| crystal | space group | method | ΔE_hull [meV per atom] | cohesive energy per atom [eV/atom] | mass density [g/cm³] | formation energy with SOC [eV/atom] |
|---|---|---|---|---|---|---|
| OPoRb₄ | Cmcm | r2SCAN+rVV10 | 16 | 2.55 | 4.32 | -1.081 |